4H-SiC, vacancy-assisted diffusion of substitutional Ge on Si sites, path: the lowest for long-range travel within one plane, charge -2 | r2SCAN (remark: a rival form or path lies close; the pair may not be bound; the supercell may bias an open shell's anisotropy; not checked against measurements) | strain derivative of the migration barrier for biaxial strain in the (001) plane (tensile positive) 37 meV/% | minimum strain derivative of the migration barrier over orientations, uniaxial stress along [100] (tensile strain positive) -73 meV/% | max. dE_m/dε over orientations (uniaxial stress ∥ [100], tensile ε > 0) 171 meV/%
hexagonal La2O3 (P-3m1), Ru migration by the interstitial mechanism, path: the lowest for long-range travel within one plane, charge +1 | r2SCAN (remark: the supercell may bias an open shell's anisotropy; not checked against measurements) | strain derivative of the migration barrier for biaxial strain in the (001) plane (tensile positive) -49 meV/% | minimum strain derivative of the migration barrier over orientations, uniaxial stress along [100] (tensile strain positive) -70 meV/% | max. dE_m/dε over orientations (uniaxial stress ∥ [100], tensile ε > 0) 30 meV/%
HfZrO4 (Pc), Fe migration by the interstitial mechanism, an ordered alloy, path: the lowest for long-range travel along one line, charge 0 | HSE06 (remark: a rival form or path lies close; the supercell may bias an open shell's anisotropy; not checked against measurements) | strain derivative of the migration barrier for biaxial strain in the (001) plane (tensile positive) -101 meV/% | strain coefficient of the migration energy under uniaxial tension along [100] -57 meV/%
β-Si3N4, Fe interstitial migration, path: the lowest for long-range travel along one line, charge +1 | PBEsol (remark: the supercell may bias an open shell's anisotropy; not checked against measurements) | strain derivative of the migration barrier for biaxial strain in the (001) plane (tensile positive) -52 meV/% | minimum strain derivative of the migration barrier over orientations, uniaxial stress along [100] (tensile strain positive) -30 meV/% | max. dE_m/dε over orientations (uniaxial stress ∥ [100], tensile ε > 0) 5 meV/%
alpha-quartz SiO2, Fe interstitial migration, path: the lowest for long-range travel along one line, charge +1 | PBEsol (remark: the supercell may bias an open shell's anisotropy; not checked against measurements) | strain derivative of the migration barrier for biaxial strain in the (001) plane (tensile positive) 16 meV/% | minimum strain derivative of the migration barrier over orientations, uniaxial stress along [100] (tensile strain positive) -5 meV/% | max. dE_m/dε over orientations (uniaxial stress ∥ [100], tensile ε > 0) 29 meV/%
monoclinic ZrO2 (P21/c), Mn interstitial migration, path: the lowest for long-range travel along one line, charge +3 | HSE06 (remark: a rival form or path lies close; the supercell may bias an open shell's anisotropy; not checked against measurements) | strain derivative of the migration barrier for biaxial strain in the (001) plane (tensile positive) 18 meV/% | strain coefficient of the migration energy under uniaxial tension along [100] 61 meV/%
AlN, Cr interstitial migration, path: the lowest for long-range travel within one plane, charge +3 | HSE06 (remark: a rival form or path lies close; the supercell may bias an open shell's anisotropy; not checked against measurements) | strain derivative of the migration barrier for biaxial strain in the (001) plane (tensile positive) -39 meV/% | minimum strain derivative of the migration barrier over orientations, uniaxial stress along [100] (tensile strain positive) -95 meV/% | max. dE_m/dε over orientations (uniaxial stress ∥ [100], tensile ε > 0) 30 meV/%
HfO2 (Pca21), Ti interstitial migration, path: the lowest for long-range travel along one line, charge +2 | PBEsol (remark: depends on the cell's size; a change of spin could lower the barrier; the supercell may bias an open shell's anisotropy; not checked against measurements) | strain derivative of the migration barrier for biaxial strain in the (001) plane (tensile positive) -42 meV/% | strain coefficient of the migration energy under uniaxial tension along [100] -34 meV/%
rutile SnO2, Cu interstitial migration, path: the lowest for long-range travel along one line, charge +2 | r2SCAN (remark: the supercell may bias an open shell's anisotropy; not checked against measurements) | strain derivative of the migration barrier for biaxial strain in the (001) plane (tensile positive) -20 meV/% | strain coefficient of the migration energy under uniaxial tension along [100] -4 meV/%
bixbyite In2O3 (Ia-3), Ru interstitial migration, path: the lowest for long-range travel, charge +2 | PBEsol (remark: a change of spin could lower the barrier; the supercell may bias an open shell's anisotropy; not checked against measurements) | biaxial strain sensitivity of the activation energy for migration, (001) plane, tension positive, signed minimum over orientations -154 meV/% | strain derivative of the migration barrier for biaxial strain in the (001) plane (tensile positive), maximum over orientations -63 meV/% | minimum strain derivative of the migration barrier over orientations, uniaxial stress along [110] (tensile strain positive) -79 meV/% | max. dE_m/dε over orientations (uniaxial stress ∥ [110], tensile ε > 0) 37 meV/%
α-Al2O3 (R-3c), Ag interstitial migration, path: the lowest for long-range travel, charge +2 | r2SCAN (remark: a rival form or path lies close; the supercell may bias an open shell's anisotropy; not checked against measurements) | strain derivative of the migration barrier for biaxial strain in the (001) plane (tensile positive) 5 meV/% | minimum strain derivative of the migration barrier over orientations, uniaxial stress along [100] (tensile strain positive) -30 meV/% | max. dE_m/dε over orientations (uniaxial stress ∥ [100], tensile ε > 0) 64 meV/%
cubic CaF2, vacancy-assisted diffusion of substitutional Cu on Ca sites, path: the lowest for long-range travel, charge -2 | r2SCAN (remark: a rival form or path lies close; the supercell may bias an open shell's anisotropy; not checked against measurements) | biaxial strain sensitivity of the activation energy for migration, (001) plane, tension positive, signed minimum over orientations -163 meV/% | strain derivative of the migration barrier for biaxial strain in the (001) plane (tensile positive), maximum over orientations 0 meV/% | minimum strain derivative of the migration barrier over orientations, uniaxial stress along [110] (tensile strain positive) -100 meV/% | max. dE_m/dε over orientations (uniaxial stress ∥ [110], tensile ε > 0) 61 meV/%
β-Ga2O3 (C2/m), Ni migration by the interstitial mechanism, path: the lowest for long-range travel along one line, charge +1 | PBEsol (remark: a rival form or path lies close; the supercell may bias an open shell's anisotropy; not checked against measurements) | strain derivative of the migration barrier for biaxial strain in the (001) plane (tensile positive) 6 meV/% | strain coefficient of the migration energy under uniaxial tension along [100] -5 meV/%
wurtzite GaN (P63mc), Co migration by the interstitial mechanism, path: the lowest for long-range travel within one plane, charge +2 | HSE06 (remark: the supercell may bias an open shell's anisotropy; not checked against measurements) | strain derivative of the migration barrier for biaxial strain in the (001) plane (tensile positive) -22 meV/% | minimum strain derivative of the migration barrier over orientations, uniaxial stress along [100] (tensile strain positive) -31 meV/% | max. dE_m/dε over orientations (uniaxial stress ∥ [100], tensile ε > 0) 40 meV/%